Simulation summary

formula  system  method  remark  result
non-crystalline In–Ga–Zn oxide with [In]:[Ga]:[Zn] = 1:3:6  O atom (neighbours Ga at 1.83 Å (which has 4 O), Zn at 2.05 Å (5 O), Zn at 2.06 Å (4 O), In at 2.20 Å (6 O); 3.7 Å from the defect) at an O vacancy holding one H (charge +1; as H on metal; the missing O was bonded to 2 In, 1 Ga and 1 Zn; nearest metals In at 1.8 Å, Zn at 2.2 Å, Ga at 2.2 Å, In at 2.5 Å and Zn at 3.4 Å)  r²SCAN  such values missed their lab check; a learned potential made the glass; includes a lasting rearrangement of the glass  NQCC C_Q for ¹⁷O -3.34 MHz; electric field gradient asymmetry parameter 0.59
non-crystalline In–Ga–Zn oxide with [In]:[Ga]:[Zn] = 4:2:3  O atom (bonded to 2 In, 1 Ga and 1 Zn; 3.93 Å from the defect) at interstitial H (charge -1; as a hydroxyl; nearest metals Ga at 2.2 Å, Zn at 2.2 Å, Ga at 2.5 Å, Zn at 2.6 Å and In at 3.1 Å)  LAK on r2SCAN geometries  such values missed their lab check; a learned potential made the glass; metals trap two of the electrons, and in HSE06 such forms are almost never as stable as charge +1; includes a lasting rearrangement of the glass  NQCC C_Q for ¹⁷O -1.71 MHz
non-crystalline In–Ga–Zn oxide with [In]:[Ga]:[Zn] = 2:3:1  O atom (bonded to 2 In and 1 Ga at 1.95 to 2.13 Å), defect-free, melt-quenched sample 1  r2SCAN with semicore states  such values missed their lab check; a learned potential made the glass  NQCC C_Q for ¹⁷O 6.02 MHz
non-crystalline In–Ga–Zn oxide with [In]:[Ga]:[Zn] = 4:1:1  O atom (bonded to 3 In at 2.03 to 2.13 Å), defect-free, melt-quenched sample 1  r²SCAN  such values missed their lab check; a learned potential made the glass  NQCC C_Q for ¹⁷O 4.47 MHz; electric field gradient asymmetry parameter 0.55
amorphous In-Ga-Zn oxide (In:Ga:Zn = 1:1:2)  O atom (bonded to 1 In and 2 Zn; 3.94 Å from the defect) at interstitial H (charge +1; as a hydroxyl; nearest metals Ga at 2.4 Å, Ga at 2.6 Å, In at 2.8 Å, Zn at 3.1 Å and In at 3.3 Å)  r²SCAN  such values missed their lab check; a learned potential made the glass  NQCC C_Q for ¹⁷O 3.85 MHz; electric field gradient asymmetry parameter 0.46
amorphous In-Zn mixed oxide with a molar In-to-Zn ratio of 1:2  O atom (bonded to 2 In and 1 Zn; 3.51 Å from the defect) at an O vacancy (charge +2; the missing O was bonded to 4 In; nearest metals In at 2.4 Å, In at 2.4 Å, In at 2.5 Å, In at 2.7 Å and Zn at 3.0 Å)  LAK on r2SCAN geometries  such values missed their lab check; a learned potential made the glass; the structure isn't a minimum in HSE06  NQCC C_Q for ¹⁷O 3.08 MHz
InGaZnO₄ (amorphous)  O atom (bonded to 2 In, 1 Ga and 1 Zn; 3.36 Å from the defect) at an O vacancy (charge 0; the missing O was bonded to 2 In and 1 Zn; nearest metals In at 1.8 Å, In at 1.8 Å, Zn at 2.9 Å, Zn at 3.4 Å and Ga at 3.6 Å)  LAK on r2SCAN geometries  such values missed their lab check; a learned potential made the glass  NQCC C_Q for ¹⁷O 2.38 MHz
non-crystalline In–Ga–Zn oxide with [In]:[Ga]:[Zn] = 2:1:3  O atom (bonded to 1 In and 3 Zn; 2.90 Å from the defect) at an O vacancy holding one H (charge -1; as H on metal; the missing O was bonded to 2 In and 2 Zn; nearest metals Zn at 1.9 Å, In at 1.9 Å, Zn at 2.3 Å, In at 2.6 Å and Zn at 3.7 Å)  LAK on r2SCAN geometries  such values missed their lab check; a learned potential made the glass; it may ionize in a larger cell; metals trap two of the electrons, and in HSE06 such forms are almost never as stable as charge +1  NQCC C_Q for ¹⁷O -2.92 MHz
amorphous In-Ga mixed oxide with a molar In-to-Ga ratio of 1:1  O atom (bonded to 3 Ga; 3.24 Å from the defect) at an O vacancy holding one H (charge -1; as H on metal; the missing O was bonded to 3 In and 1 Ga; nearest metals Ga at 1.7 Å, In at 1.8 Å, In at 2.5 Å, Ga at 3.6 Å and Ga at 3.7 Å)  r²SCAN  such values missed their lab check; a learned potential made the glass; metals trap two of the electrons, and in HSE06 such forms are almost never as stable as charge +1  NQCC C_Q for ¹⁷O 5.00 MHz; electric field gradient asymmetry parameter 0.49
amorphous In-Zn mixed oxide with a molar In-to-Zn ratio of 1:1  O atom (bonded to 1 In and 2 Zn at 1.89 to 2.07 Å), defect-free, melt-quenched sample 2  HSE06 on r2SCAN geometries  such values missed their lab check; a learned potential made the glass  NQCC C_Q for ¹⁷O 4.99 MHz
amorphous In-Ga-Zn oxide (In:Ga:Zn = 5:1:3)  O atom (bonded to 4 In; 2.56 Å from the defect) at an O vacancy (charge 0; the missing O was bonded to 2 In and 2 Zn; nearest metals In at 1.4 Å, Zn at 1.8 Å, Zn at 2.6 Å, In at 2.6 Å and Zn at 3.1 Å)  HSE06 on r2SCAN geometries  such values missed their lab check; a learned potential made the glass  NQCC C_Q for ¹⁷O 4.79 MHz
amorphous Ga-Zn mixed oxide with a molar Ga-to-Zn ratio of 5:1  O atom (bonded to 2 Ga and 1 Zn; 3.02 Å from the defect) at an O vacancy (charge 0; the missing O was bonded to 2 Ga and 2 Zn; nearest metals Ga at 1.5 Å, Ga at 1.7 Å, Zn at 2.5 Å, Zn at 2.6 Å and Ga at 3.3 Å)  r²SCAN  such values missed their lab check; a learned potential made the glass  NQCC C_Q for ¹⁷O 6.02 MHz; electric field gradient asymmetry parameter 0.19
amorphous Ga-Zn mixed oxide with a molar Ga-to-Zn ratio of 1:5  O atom (bonded to 1 Ga and 2 Zn; 2.98 Å from the defect) at interstitial H (charge +1; as a hydroxyl; nearest metals Zn at 2.3 Å, Zn at 2.4 Å, Zn at 2.5 Å, Zn at 2.7 Å and Zn at 3.0 Å)  LAK on r2SCAN geometries  such values missed their lab check; a learned potential made the glass  NQCC C_Q for ¹⁷O 3.37 MHz
non-crystalline In–Ga–Zn oxide with [In]:[Ga]:[Zn] = 1:4:1  O atom (bonded to 1 In and 2 Ga; 3.28 Å from the defect) at interstitial H (charge -1; as H on metal; nearest metals Ga at 1.6 Å, Ga at 2.5 Å, In at 2.7 Å, Ga at 2.9 Å and Ga at 3.4 Å)  HSE06 on r2SCAN geometries  such values missed their lab check; a learned potential made the glass; usually not the lowest form at this charge  NQCC C_Q for ¹⁷O 5.33 MHz
amorphous In-Ga mixed oxide with a molar In-to-Ga ratio of 1:2  O atom (bonded to 1 In and 2 Ga; 1.59 Å from the defect) at interstitial H (charge +1; as a hydroxyl; nearest metals Ga at 2.5 Å, Ga at 2.6 Å, In at 2.7 Å, Ga at 2.7 Å and In at 2.9 Å)  HSE06 on r2SCAN geometries  such values missed their lab check; a learned potential made the glass; includes a lasting rearrangement of the glass  NQCC C_Q for ¹⁷O 4.39 MHz
amorphous In-Zn oxide (In:Zn = 1:5)  O atom (bonded to 1 In and 3 Zn; 2.52 Å from the defect) at an O vacancy (charge 0; the missing O was bonded to 1 In and 3 Zn; nearest metals Zn at 1.7 Å, Zn at 1.8 Å, Zn at 2.1 Å, In at 2.2 Å and Zn at 2.9 Å)  HSE06 on r2SCAN geometries  such values missed their lab check; a learned potential made the glass; it may ionize in a larger cell  NQCC C_Q for ¹⁷O 2.53 MHz